Calculated properties

formula	symmetry	case	functional	remark	result
Nb2S3Se	P3m1	-1% biaxial strain in the (0001) plane	LDA	-	density of states within about 0.2 eV of the Fermi level 0.873 states/eV per atom
1T-platinum diselenide	-	+1% biaxial strain in the (0001) plane	vdW-DF-cx	-	density of states within about 0.2 eV of the Fermi level 0.246 states/eV per atom; energy relative to the unstrained cell 2.033 meV/atom; mean in-plane stress, positive in tension 1.459 GPa
CoCdSb2S2	#6	-	LDA	-	density of states within about 0.2 eV of the Fermi level 0.257 states/eV per atom
MgAu4Sn	F-43m	-	LDA	-	density of states within about 0.2 eV of the Fermi level 0.398 states/eV per atom
TiSnS2Se2	-	two-dimensional crystal	rSCAN	-	density of states within about 0.2 eV of the Fermi level 0.162 states/eV per atom
TaNbCN	#156	-	GGA-PBEsol	-	density of states within about 0.2 eV of the Fermi level 0.500 states/eV per atom; mean Fermi velocity 3.778 10⁵ m/s; shear modulus (Hill average) 195.3 GPa; Young's modulus (Hill average) 487.3 GPa; elastic constant C11 575.1 GPa; elastic constant C12 204.7 GPa
ordered Mn3Al0.5In0.5	#200	-	GGA-PBE	-	density of states within about 0.2 eV of the Fermi level 1.477 states/eV per atom; spin polarisation near the Fermi level 34.18 %; largest spin moment on one atom 0.660 μB
NbWMoSi6	#42	+2.4% biaxial strain in the (001) plane, other dimensions held	r²SCAN	-	density of states within about 0.2 eV of the Fermi level 0.289 states/eV per atom; mean in-plane stress, positive in tension 11.91 GPa
MoNbS2Se2	#187	on the lattice of MoReS2Se2	rSCAN	-	density of states within about 0.2 eV of the Fermi level 0.620 states/eV per atom
Ta2Si3C5	#156	-0.75% uniaxial strain along [0001]	GGA-PBE	-	density of states within about 0.2 eV of the Fermi level 0.205 states/eV per atom; energy relative to the unstrained cell 0.768 meV/atom; uniaxial stress, positive in tension -2.723 GPa
cubic tantalum carbide	-	-	GGA-PBE	-	density of states within about 0.2 eV of the Fermi level 0.315 states/eV per atom; mean Fermi velocity 9.614 10⁵ m/s
Ti2V	#187	-	r²SCAN	-	density of states within about 0.2 eV of the Fermi level 1.293 states/eV per atom; mean Fermi velocity 2.252 10⁵ m/s
IrCo2	#164	-	LDA	not the ground state	density of states within about 0.2 eV of the Fermi level 1.414 states/eV per atom; mean Fermi velocity 3.119 10⁵ m/s; spin polarisation near the Fermi level -10.35 %; largest spin moment on one atom 1.351 μB
Ba2PbSnO6	#123	-	r²SCAN	doubtful	density of states within about 0.2 eV of the Fermi level 0.040 states/eV per atom
GaGeSiO6	#3	+1.5% biaxial strain in the (010) plane	LDA	-	density of states within about 0.2 eV of the Fermi level 0.876 states/eV per atom; energy relative to the unstrained cell 0.915 meV/atom; mean in-plane stress, positive in tension 0.789 GPa
CoMn	#166	-	GGA-PBEsol	doubtful	density of states within about 0.2 eV of the Fermi level 1.697 states/eV per atom; mean Fermi velocity 3.153 10⁵ m/s
Hf2CSi	#166	-	GGA-PBE	doubtful: the k-mesh, or the interpolation on it, may be too coarse	density of states within about 0.2 eV of the Fermi level 0.362 states/eV per atom; mean Fermi velocity 5.801 10⁵ m/s
RbNbF3	Pm-3m	-	rSCAN	-	density of states within about 0.2 eV of the Fermi level 1.240 states/eV per atom
Ru3Ni3P4	Pmm2	+1.6% uniaxial strain along [001], other dimensions held	GGA-PBE	-	density of states within about 0.2 eV of the Fermi level 0.526 states/eV per atom; largest spin moment on one atom 0.253 μB; energy relative to the unstrained cell 3.050 meV/atom; uniaxial stress, positive in tension 4.583 GPa
TiTe2	-	sheet	GGA-PBE	-	density of states within about 0.2 eV of the Fermi level 0.476 states/eV per atom; mean in-plane Young's modulus of the sheet 41.04 N/m
ZrTiNbN3	#44	-	GGA-PBEsol	-	density of states within about 0.2 eV of the Fermi level 0.402 states/eV per atom
MnP-type NiSi	Pnma	-2% biaxial strain in the (001) plane	r²SCAN	-	density of states within about 0.2 eV of the Fermi level 0.286 states/eV per atom
HfSnS3Se	Cm	-	rev-vdW-DF2	doubtful	density of states within about 0.2 eV of the Fermi level 0.150 states/eV per atom
RuRh	R-3m	-	revTPSS	doubtful: the average over energy may be far from the value at the Fermi level itself, and can even change the other way	density of states within about 0.2 eV of the Fermi level 0.999 states/eV per atom
Ag3In	Cmmm	-	GGA-PBE	-	density of states within about 0.2 eV of the Fermi level 0.267 states/eV per atom
AgCuMn2Sb2	#115	-	GGA-PBE	-	density of states within about 0.2 eV of the Fermi level 0.523 states/eV per atom; largest spin moment on one atom 3.437 μB
Sr2RuSnO6	#87	at 5 GPa	GGA-PBEsol	-	density of states within about 0.2 eV of the Fermi level 0.495 states/eV per atom; spin polarisation near the Fermi level -99.49 %; largest spin moment on one atom 1.040 μB
gray antimony (Sb)	-	-1% biaxial strain in the (10-10) plane	GGA-PBE	doubtful	density of states within about 0.2 eV of the Fermi level 0.064 states/eV per atom
Ti4CrN5	#166	at 6 GPa	GGA-PBE	-	density of states within about 0.2 eV of the Fermi level 0.423 states/eV per atom; spin polarisation near the Fermi level -3.89 %; largest spin moment on one atom 2.201 μB
HfSTe	#164	-	PBE+D3(BJ)	-	density of states within about 0.2 eV of the Fermi level 0.388 states/eV per atom
KNaTa2S6	#123	at 4 GPa	r2SCAN+D3(BJ)	doubtful	density of states within about 0.2 eV of the Fermi level 0.257 states/eV per atom
Sn2CGe	P3m1	-	rev-vdW-DF2	-	density of states within about 0.2 eV of the Fermi level 0.382 states/eV per atom